Computed values

When CdMgSe5Zn3 [No. 160] is calculated with PBEsol, the cell volume per atom is 24.2 Å³ per atom. When CoPdSi2 [No. 26] is calculated with r2SCAN, the cell volume per atom is 13.0 Å³ per atom. We ran PET-MAD-S 1.6 (machine-learned potential) on Ta2TiW3 [No. 38] and found that its cell volume per atom is 16.7 Å³ per atom. We ran r2SCAN on AlH3Na3Sb3Sc2 [No. 146] (remark: without LO-TO splitting) and found that its top zone-centre optical mode is 1503 1/cm. We ran r2SCAN on CuRh2Si [No. 71] and found that its lattice parameter a is 4.129 Å, its b is 4.130 Å, its c-axis lattice parameter is 5.839 Å, its mass density is 9.921 g/cm3, its average nearest-neighbour interatomic distance is 2.528 Å and its Si–neighbour distance averaged over the 8 closest atoms is 2.529 Å. When Ag2GePbSr [No. 44] is calculated with optB88-vdW, the DOS near EF (about ±0.2 eV) is 0.313 states/eV per atom. We ran HSE06 on CuNi [No. 221] and found that its cell volume per atom is 11.5 Å³ per atom. We ran PBEsol on HSE06 bands+SOC on CdI2-type SiS2 [P-3m1] (+2.25% uniaxial strain along [11-20]) and found that its isotropically averaged electron mobility μe at 300 K is 144.6 cm2/V·s, its electron mobility μe in the loading direction at T = 300 K is 296.8 cm2/V·s, its average μe perpendicular to the stress direction at T = 300 K is 68.55 cm2/V·s, its μp at 300 K (isotropic average) is 33.31 cm2/V·s, its μh along the stress axis at 300 K is 27.10 cm2/V·s and its average μh normal to the stress axis at 300 K is 36.41 cm2/V·s. When Ge5Sn [No. 44] is calculated with r2SCAN (remark: without LO-TO splitting), the top zone-centre optical mode is 284 1/cm. When F2HNa3 [No. 71] (+1.6% uniaxial deformation along [001]) is calculated with N12-SX, the computed Eg (direct) is 6.944 eV. When AlGaNi2 [No. 123] is calculated with r2SCAN, the DOS near EF (about ±0.2 eV) is 0.418 states/eV per atom, the average vF is 7.095 10⁵ m/s, the intraband plasma frequency ωp (isotropic average) is 7.259 eV, the Drude ħω_p (ab-plane component) is 7.426 eV, the c-axis Drude plasma frequency is 6.913 eV and the direction-averaged resistivity scaling figure of merit (ρ0λ) is 7.304 10⁻¹⁶ Ω m². When H6HfK2 [No. 189] is calculated with MS2, the ΔEf is -0.43 eV per atom. When MgNOY [No. 26] is calculated with PBEsol (remark: doubtful), the hole eff. mass (directional harmonic avg.) is 0.503 mₑ. We ran PBEsol on RbKH2Cl4 [I422] and found that its ΔEf is -1.33 eV per atom. We ran HISS on CoNiSi2Zr [No. 119] (-2% uniaxial deformation along [001]) and found that its DOS near EF (about ±0.2 eV) is 0.225 states/eV per atom, its spin polarization P close to the Fermi level is 16.69 %, its maximum site-projected spin moment is 1.597 μ_B, its E_strained − E_unstrained is 3.767 meV/atom and its uniaxial stress (tension positive) is -4.586 GPa. We ran PET-OMat-S (machine-learned potential) on AgNaS2Zn [No. 156] and found that its ΔEf is -0.61 eV per atom. When V3MoSe2Te6 [P3m1] is calculated with SCAN, the total magnetic moment per atom is 0.26 μB per atom. We ran HSE06 on RbKF2 [Fm-3m] and found that its computed Eg (direct) is 8.322 eV. We ran PBEsol on magnesium metavanadate [No. 12] (-1.2% uniaxial deformation along [100]) (remark: doubtful: a label or description may not fit the structure that was computed) and found that its εs is 11.9. When BiCsKScTe4 [No. 10] is calculated with HSE06, the cell volume per atom is 36.8 Å³ per atom. We ran PET-OMat-S (machine-learned potential) on B3Ta [No. 12] and found that its ΔEf is -0.38 eV per atom. When LaOPZn [No. 166] is calculated with PBEsol, the effective mass of electrons is 0.25 mₑ. When As3STi2 [No. 99] is calculated with revTPSS, the ΔEf is -0.78 eV per atom. We ran CHGNet 0.3.0 (machine-learned potential) on CuAgCoBr4 [I-4] (-1.5% uniaxial strain along [110]) and found that its cell volume per atom is 28.8 Å³ per atom.